DFT (r2SCAN) predicts that Ba2Hf3O8 (space group C2/m, #12) has a shear modulus (Hill average) of 43.05 GPa, a Young's modulus (Hill average) of 114.7 GPa, a Poisson's ratio (Hill average) of 0.333, a longitudinal speed of sound in a polycrystal of 4.827 km/s, a transverse speed of sound in a polycrystal of 2.418 km/s and an elastic Debye temperature of 318.6 K.
hybrid DFT (HSE06) gives Cd5RuTe6 (space group P1) (close pair) (remark: doubtful: it includes the strain energy of another functional's geometry) an interaction energy of the pair (negative for attraction) of -0.723 eV.
hybrid DFT (HSE06) predicts that the K3VO4(100) surface (space group I-42m, #121) (film 8.3 angstroms in thickness) has an electron affinity of 1.9 eV.
optB88-vdW gives Li substituting for Sn in Pb3SnSe2Te2 (space group P4mm) (1 in 4) (remark: doubtful: it includes the strain energy of another functional's geometry) a substitution energy of -0.8 eV.
DFT (r2SCAN) predicts that a neutral zinc vacancy (site 2 of 2) in NiCu7Zn4 (space group P-1, #2) (24-atom supercell) has a mean outward shift of the defect site's first shell of neighbours of -0.037 Å and a largest shift of a host atom of 0.134 Å.
MACE-MPA-0 (machine-learned potential) predicts that tantalum on the niobium site in Sr2NbN3 (space group C2/c, #15) (on 1 of 4 sublattice sites) has a substitution energy of -0.6 eV.
PET-MAD-S 1.6 (machine-learned potential) gives the (101) surface of Tl2PtCl4Br2 (space group I4/mmm) (22.8 Å film) a surface energy of 0.1 J/m².
DFT (r2SCAN) predicts that the (010) surface of Hf6CoPd2 (space group Amm2) (6.9 Å film) has a density of states within about 0.2 eV of the Fermi level of 1.045 states/eV per atom.